Computed values

| Crystal | Symmetry | Case | Functional | Remark | Result |
|---|---|---|---|---|---|
| ordered Hf0.5Zr0.5O2 | Pc, No. 7 | (V_O–Sc_Hf) defect complex, polar orthorhombic phase, alternating Hf/Zr (001) layers, charge state -1, O site coordinated by 2 Hf (2.13–2.25 Å) and 2 Zr (2.13–2.26 Å) | r2SCAN | such values missed their lab check | initial-state O 1s binding-energy shift from the perfect crystal (one atom 2.0 Å from the defect's centre) -0.27 eV; initial-state O 1s binding-energy shift from the perfect crystal (mean over 2 atoms 2.1 Å from the defect's centre) -0.30 eV; initial-state O 1s binding-energy shift from the perfect crystal (one atom 2.9 Å from the defect's centre, the lower in value of 2 sorts there) -0.27 eV; initial-state O 1s binding-energy shift from the perfect crystal (one atom 2.9 Å from the defect's centre, the higher in value of 2 sorts there) -0.03 eV; initial-state O 1s binding-energy shift from the perfect crystal (one atom 3.0 Å from the defect's centre) -0.32 eV; initial-state O 1s binding-energy shift from the perfect crystal (one atom 3.1 Å from the defect's centre) -0.12 eV |
| monoclinic hafnium oxide | P2_1/c, No. 14 | (Ta_Hf–Al_Hf) defect complex, q = 0 | r2SCAN | such values missed their lab check | initial-state O 1s binding-energy shift from the perfect crystal (one atom 1.0 Å from the defect's centre) 0.15 eV; initial-state O 1s binding-energy shift from the perfect crystal (one atom 1.7 Å from the defect's centre) -0.20 eV; initial-state O 1s binding-energy shift from the perfect crystal (one atom 2.4 Å from the defect's centre) -0.27 eV; initial-state O 1s binding-energy shift from the perfect crystal (one atom 2.5 Å from the defect's centre) 0.54 eV; initial-state O 1s binding-energy shift from the perfect crystal (one atom 2.7 Å from the defect's centre) -0.31 eV; initial-state O 1s binding-energy shift from the perfect crystal (one atom 2.9 Å from the defect's centre, the lower in value of 2 sorts there) -0.30 eV |
| monoclinic zirconia | P2_1/c, No. 14 | (F_i–Ca_Zr) defect complex, q = -3 | r2SCAN | such values missed their lab check | initial-state O 1s binding-energy shift from the perfect crystal (one atom 3.1 Å from the defect's centre, the lower in value of 2 sorts there) -0.85 eV; initial-state O 1s binding-energy shift from the perfect crystal (one atom 3.1 Å from the defect's centre, the higher in value of 2 sorts there) -0.54 eV; initial-state O 1s binding-energy shift from the perfect crystal (one atom 3.3 Å from the defect's centre) -0.75 eV; initial-state O 1s binding-energy shift from the perfect crystal (one atom 3.4 Å from the defect's centre) -0.52 eV; initial-state O 1s binding-energy shift from the perfect crystal (one atom 3.6 Å from the defect's centre) -0.90 eV; initial-state O 1s binding-energy shift from the perfect crystal (one atom 3.7 Å from the defect's centre) -0.66 eV |